| formula | symmetry | functional | Y-4d N(EF) per eV per Y atom | Zn-3d N(EF) per eV per Zn atom |
|---|---|---|---|---|
| Y2Mg2Zn15 | R-3m | DFT-r2SCAN | 0.75 | 0.006 |